We ran r²SCAN+rVV10 on a-Zn11.1Sn10.7Zr8.4Al8.1O61.6 (remark: a learned potential made the glass) and found that its ε_∞ is 3.96 and its static relative permittivity is 14.8.

When a-(Zr0.56Ti0.44)O2 is calculated with r²SCAN+rVV10 (remark: a learned potential made the glass), the ε_∞ is 5.09 and the static relative permittivity is 27.3.

When a-Zn35.7Si9.5O54.8 is calculated with r²SCAN+rVV10 (remark: a learned potential made the glass), the ε_∞ is 3.45 and the static relative permittivity is 10.7.

When amorphous germanium-tellurium-selenium (31 at.% Ge, 6 at.% Te and 63 at.% Se) is calculated with r²SCAN+rVV10 (remark: a learned potential made the glass), the ε_∞ is 6.56 and the static relative permittivity is 9.92.

When a-Si35.1O54.5N10.4 is calculated with r²SCAN+rVV10 (remark: a learned potential made the glass; the cells have voids), the ε_∞ is 2.40 and the static relative permittivity is 4.45.

When a-Al20.2Ge14.7Si1.8O63.3 is calculated with r²SCAN+rVV10 (remark: a learned potential made the glass), the ε_∞ is 2.93 and the static relative permittivity is 9.06.

We ran r²SCAN+rVV10 on a-Nb11Ti2.2Te18.3O68.5 (remark: a learned potential made the glass) and found that its ε_∞ is 4.77 and its static relative permittivity is 24.6.

We ran r²SCAN+rVV10 on amorphous As39S61 (remark: a learned potential made the glass) and found that its ε_∞ is 6.12 and its static relative permittivity is 8.84.

We ran r²SCAN+rVV10 on a-Al14.5B14.1Si9.5O61.9 (remark: a learned potential made the glass) and found that its ε_∞ is 2.36 and its static relative permittivity is 5.42.

When amorphous Al38La32Hf30 oxide is calculated with r²SCAN+rVV10 (remark: a learned potential made the glass), the ε_∞ is 3.71 and the static relative permittivity is 18.1.

When amorphous indium-germanium-tellurium (15 at.% In, 15 at.% Ge and 70 at.% Te) is calculated with r²SCAN+rVV10 (remark: a learned potential made the glass), the ε_∞ is 15.7 and the static relative permittivity is 31.9.

We ran r²SCAN+rVV10 on amorphous germanium-arsenic-tellurium (41 at.% Ge, 20 at.% As and 39 at.% Te) (remark: a learned potential made the glass) and found that its ε_∞ is 18.9 and its static relative permittivity is 33.9.

We ran r²SCAN+rVV10 on a-Zr24.1Y13.6O49.9N12.5 (remark: a learned potential made the glass) and found that its ε_∞ is 4.97 and its static relative permittivity is 24.0.

When a-SiSe3 is calculated with r²SCAN+rVV10 (remark: a learned potential made the glass), the ε_∞ is 5.03 and the static relative permittivity is 6.20.

When amorphous Hf59Zr41 oxynitride with 39% N is calculated with r²SCAN+rVV10 (remark: a learned potential made the glass), the ε_∞ is 5.80 and the static relative permittivity is 25.4.

We ran r²SCAN+rVV10 on a-IGZO (In:Zn:Ga = 47:30:23) (remark: a learned potential made the glass) and found that its ε_∞ is 4.25 and its static relative permittivity is 13.9.

We ran r²SCAN+rVV10 on amorphous Hf93La7 oxynitride with 35% N (remark: a learned potential made the glass) and found that its ε_∞ is 5.52 and its static relative permittivity is 24.6.

When amorphous Si74Ba26 oxide is calculated with r²SCAN+rVV10 (remark: a learned potential made the glass), the ε_∞ is 2.50 and the static relative permittivity is 7.16.

We ran r²SCAN+rVV10 on a-(Hf0.51Ti0.39Zr0.1)O2 (remark: a learned potential made the glass) and found that its ε_∞ is 4.74 and its static relative permittivity is 22.4.

We ran r²SCAN+rVV10 on amorphous Zn46In26Zr15Ga13 oxide (remark: a learned potential made the glass) and found that its ε_∞ is 4.22 and its static relative permittivity is 17.4.

We ran r²SCAN+rVV10 on a-La$_{0.61}$Si$_{0.2}$Hf$_{0.14}$Ta$_{0.05}$O$_{x}$ (remark: a learned potential made the glass) and found that its ε_∞ is 3.88 and its static relative permittivity is 20.1.

When amorphous gallium-germanium-selenium (5 at.% Ga, 20 at.% Ge and 75 at.% Se) is calculated with r²SCAN+rVV10 (remark: a learned potential made the glass), the ε_∞ is 6.55 and the static relative permittivity is 9.16.

When a-ITO (In:Sn = 92:8) is calculated with r²SCAN+rVV10 (remark: a learned potential made the glass), the ε_∞ is 4.56 and the static relative permittivity is 15.5.

We ran r²SCAN+rVV10 on amorphous Hf70Sr30 oxide (remark: a learned potential made the glass) and found that its ε_∞ is 3.85 and its static relative permittivity is 17.5.

When amorphous Si78B13Ca9 oxynitride with 71% N is calculated with r²SCAN+rVV10 (remark: a learned potential made the glass), the ε_∞ is 3.54 and the static relative permittivity is 8.16.

We ran r²SCAN+rVV10 on a-Hf17.1Ti7.9La7.1Ba3.6O64.3 (remark: a learned potential made the glass) and found that its ε_∞ is 4.22 and its static relative permittivity is 21.0.

When amorphous Ta50Si43Ti7 oxide is calculated with r²SCAN+rVV10 (remark: a learned potential made the glass), the ε_∞ is 3.35 and the static relative permittivity is 10.3.

When a-Bi24.1Al12.6Ge2.8O60.6 is calculated with r²SCAN+rVV10 (remark: a learned potential made the glass), the ε_∞ is 4.36 and the static relative permittivity is 20.6.

We ran r²SCAN+rVV10 on a-IGZO (Zn:In:Ga = 67:20:13) (remark: a learned potential made the glass) and found that its ε_∞ is 4.25 and its static relative permittivity is 12.9.

We ran r²SCAN+rVV10 on a-Si26.1Al13.5O36.2N24.2 (remark: a learned potential made the glass) and found that its ε_∞ is 3.12 and its static relative permittivity is 7.62.

We ran r²SCAN+rVV10 on a-Al31.2W5.5O63.3 (remark: a learned potential made the glass) and found that its ε_∞ is 3.06 and its static relative permittivity is 9.04.

When amorphous germanium-arsenic-antimony-selenium (12 at.% Ge, 23 at.% As, 25 at.% Sb and 40 at.% Se) is calculated with r²SCAN+rVV10 (remark: a learned potential made the glass), the ε_∞ is 11.5 and the static relative permittivity is 19.9.